Formula; Symmetry; System; Functional; Remark; E_surf [J/m²]
ZnCdO2; No. 36; (010) surface, 12.6 Å film; WC; doubtful: it includes the strain energy of another functional's geometry; 1.3
Mn4CrNb5; No. 123; (110) surface, 8.6 Å film; r2SCAN+rVV10; doubtful: it includes the strain energy of another functional's geometry; 2.6
Sn2Al3RhSc3; No. 189; (10-10) surface, 12.0 Å film; optB86b-vdW; doubtful: it includes the strain energy of another functional's geometry; 1.3
Sc2AsSb; P4/mmm; (110) surface, 11.2 Å film; HISS+SOC; doubtful: it includes the strain energy of another functional's geometry; 0.6
Sn2InAu4; No. 55; (010) surface, 10.4 Å film; DFT (PBEsol); -; 0.7
In2Ga2P3As; P3m1; (11-20) surface, 8.0 Å film; r2SCAN+D3(BJ); -; 0.7
In2ScYN4; No. 119; (100) surface, 11.8 Å film; DFT (r2SCAN); -; 1.0
GaAg2AuLa4; No. 166; (10-10) surface, 7.6 Å film; DFT (PBEsol); -; 1.0